r²SCAN predicts that H4 K2 Li2 Pd1 in No. 139 has a cell volume per atom of 14.6 Å^3/atom.
r²SCAN predicts that As1 Li1 Th1 in No. 139 has a crystal density of 7.64 g cm⁻³, a formation energy ΔE_cp relative to the most competing phases of 67 meV per atom, a cohesive energy per atom of 4.47 eV per atom and a density of states at the Fermi level of 0.41 per eV per atom.
HSEsol predicts that CsPbBr₃ (caesium lead bromide) in No. 15 has an E_form of -1.38 eV per atom.
r2SCAN+rVV10 gives Cu1 Fe1 O4 Si1 in No. 82 a conduction band edge spin splitting of 0.99 eV.
r²SCAN predicts that Mg4 O13 S3 in No. 215 has a net magnetization of 0.00 Bohr magnetons per atom.
r2SCAN+U gives ZnFeO2 in P-4m2 a maximum local magnetic moment of 3.30 μB, a spontaneous magnetization of 0.00 T and a lowest energy among non-FM spin configurations, referenced to FM of -96 meV per magnetic atom.
r2SCAN+rVV10 gives Sr3Fe2O5(OH)2 in Cmmm a maximum local magnetic moment of 3.57 μB, a spontaneous magnetization of 0.00 T and a lowest energy among non-FM spin configurations, referenced to FM of -374 meV per magnetic atom.
r²SCAN predicts that Ni3Fe2Te2O12 in R3 has a cell volume per atom of 10.5 Å^3/atom.